| Crystal | Space group | Functional | Calculated electronic band gap [eV] |
|---|---|---|---|
| In2GaTeSe2 | Cm | HSE06+D3 | 1.24 |